Calculated properties

| crystal | symmetry | system | functional | remark | result |
|---|---|---|---|---|---|
| LaCr$_2$Si$_2$C | P4/mmm | +0.5% uniaxial strain parallel to [001] | r2SCAN+rVV10 | - | volume 14.4 Å³ per atom |
| Sc$_2$Ru$_4$ZnGa | P4/mmm | - | MACE-MPA-0 (machine-learned potential) | - | lowest optical phonon at the zone centre (negative if imaginary) -44.57 cm⁻¹ |
| LaAu2AgAl2 | P-3m1 | - | r2SCAN | - | resistivity times mean free path, ρλ (along c) 28.70 10⁻¹⁶ Ω m² |
| KGaSnS$_4$ | I-4 | - | HSE06 | without LO-TO splitting | top optical phonon 375 cm⁻¹ |